Calculations on the sulfur-vacancy pair (S_C–V_Si) in 4H-SiC (4H polytype, charge -2, Cs symmetry, atom: the defect's S, with 3 Si as neighbours) with PBEsol at r2SCAN's lattice yield an ωE (stiffest axis, all other atoms clamped) of 380 cm-1.
With r²SCAN, we obtain for Ca on Hf's site next to N on O's site in monoclinic HfO2 (space group P21/c) (charge +3, at a 3-fold site of O, C1 symmetry, atom: the defect's N, with 3 O and 3 Hf as neighbours) (remark: the structure may be metastable in r2SCAN) an ωE (stiffest axis, all other atoms clamped) of 855 cm-1, a second-highest vibrational wavenumber from the single-atom partial Hessian (all other atoms frozen) of 717 cm-1 and a lowest principal Einstein frequency of the atom with the rest of the lattice held fixed of 619 cm-1.